B2GP-PLYP-D3(BJ)//ωB97X-D3(BJ) gives the gas-phase DEA reaction BBr₃(CO) + e⁻ → BBr₂(CO)⁻ + Br (remark: not checked against measurements) a 0 K thermochemical limit for the reaction of 1.00 eV. B2GP-PLYP-D3(BJ)//ωB97X-D3(BJ) predicts that e + TaF₅(PH₃) → PH₃ + TaF₅+ + 2e (dissociative ionization, gas phase) (remark: not checked against measurements) has a 0 K thermochemical limit for the reaction of 14.07 eV. r2SCAN-D4//ωB97X-D3(BJ) predicts that the gas-phase DEA reaction ReH₃ + e⁻ → ReH₂⁻ + H (remark: not checked against measurements; a ground state's spin is unsure) has a 0 K thermochemical limit for the reaction of 1.55 eV. r2SCAN-D4//ωB97X-D3(BJ) gives ion-pair production in the gas phase (e + XeF₃ → XeF₂⁺ + F⁻ + e) (remark: not checked against measurements) a 0 K thermochemical limit for the reaction of 9.27 eV. PBE0-D3(BJ)//ωB97X-D3(BJ) predicts that Sb⁻ production from gas-phase SbI by electron attachment with I atom loss (remark: not checked against measurements) has a 0 K thermochemical limit for the reaction of 1.13 eV. ωB97M-V//ωB97X-D3(BJ) gives the gas-phase reaction e + Lu(OH)₃ → OH⁺ + Lu(OH)₂ + 2e (remark: not checked against measurements) a 0 K thermochemical limit for the reaction of 18.16 eV. r2SCAN-D4//ωB97X-D3(BJ) gives the gas-phase dissociative electron attachment e⁻ + Mo(NtBu)Cl2 → MoCl2⁻ + NtBu (remark: not checked against measurements) a 0 K thermochemical limit for the reaction of 2.52 eV. ωB97M-V//ωB97X-D3(BJ) gives the gas-phase dissociative ionization e⁻ + AlH2(CF3) → AlH2 + CF3⁺ + 2 e⁻ (remark: not checked against measurements) a 0 K thermochemical limit for the reaction of 12.43 eV. PBE0-D3(BJ)//ωB97X-D3(BJ) predicts that the gas-phase dissociative electron attachment e⁻ + Zr(NMe2) → Zr⁻ + NMe2 (remark: not checked against measurements; a ground state's spin is unsure; an atom's spin-orbit lowering may be too small) has a 0 K thermochemical limit for the reaction of 2.90 eV. PBE0-D3(BJ)//ωB97X-D3(BJ) predicts that the gas-phase dissociative electron attachment e⁻ + SeMe(SMe) → SeMe + SMe⁻ (remark: not checked against measurements) has a 0 K thermochemical limit for the reaction of 0.70 eV. B2GP-PLYP-D3(BJ)//ωB97X-D3(BJ) gives the gas-phase dissociative ionization e⁻ + IrCp(N2) → Ir(N2)⁺ + Cp + 2 e⁻ (remark: not checked against measurements) a 0 K thermochemical limit for the reaction of 12.01 eV. ωB97M-V//ωB97X-D3(BJ) predicts that the gas-phase dissociative electron attachment e⁻ + SiMe2(OiPr) → SiMe2⁻ + OiPr (remark: not checked against measurements) has a 0 K thermochemical limit for the reaction of 3.35 eV.